Calculated properties

Within r2SCAN+rVV10, the band of the antisymmetric deformation of CH3 bonded to C (3 modes per cell) at the reacting site before the step O-H* + (O)2Hf(NEtMe)2* → (O)3Hf(NEtMe)* + HNEtMe (earlier: Hf(NEtMe)4 binds at O-H and loses NEtMe as HNEtMe, then the grafted group loses NEtMe as HNEtMe to another O-H) on amorphous SiO2 with 4.1 OH/nm² (cell covering 1.5 square nanometres) (remark: such values missed their lab check in r2SCAN+rVV10; one small patch, and a learned potential made the glass) is found to have a harmonic wavenumber of the band's lowest mode of 1481 cm-1 and a harmonic wavenumber of the band's highest mode of 1493 cm-1.